First-principles data

(110) RuAl with 6.0 Cl nm⁻² on its terrace, etch step *RuCl + *Cl → RuCl2(g) (the Ru is an adatom, and takes Cl from the terrace), surface area of 1.00 nm² per cell
functional: r²SCAN+rVV10
remark: not checked against measurements; its electronic state is in doubt; r2SCAN+rVV10's magnetism here may be an artefact
ΔE<sub>rxn</sub> with the product adsorbed in its lowest-energy form found: -0.02 eV

cyclo-C(CH<sub>2</sub>CH<sub>3</sub>)CH<sub>2</sub>CH<sub>2</sub>CH<sub>2</sub>CH adsorbed on Ir(100)
functional: optB88-vdW//rev-vdW-DF2
remark: the same calculation in rev-vdW-DF2 missed its lab check
binding energy to the surface (negative if bound): -1.79 eV
energy of formation from CH<sub>4</sub>(g) and H<sub>2</sub>(g): 4.09 eV